Calculated properties

crystal  symmetry  case  experiment  method  remark  result
Pt-Ni compound PtNi  #166  keeping the CuNi lattice  unstrained PtNi (disordered, Fm-3m): saturation moment per atom 0.25 μB (disordered, vibrating sample magnetometer)  PBEsol+SOC  -  net moment 0.37 μB per atom
AgAuO$_2$ (silver gold oxide)  #63  -  -  DFT-HSE06  -  calculated smallest direct gap 2.376 eV
La-Ag-In compound LaAgIn$_5$  #123  -  -  r2SCAN+SOC  -  density of states within about 0.4 eV of the Fermi level 0.408 states/eV per atom
Sc-Pt-Cu compound ScPt$_2$Cu  #139  -  -  rev-vdW-DF2  -  calculated band gap 0.00 eV
K2CaCdBi2  P-4m2  -  -  DFT (LDA)  -  energy of formation -0.64 eV per atom
KTaF6  R-3m  -  -  rSCAN  doubtful: it includes the strain energy of another functional's geometry  energy of formation -3.50 eV per atom
Al2Sn4O11  P-1  -  -  optB88-vdW  doubtful  hole mass (harmonic mean over directions) 5.001 m_e
Ti2TaAl3  Cmmm  -  -  DFT-PBEsol  -  bulk modulus 135 GPa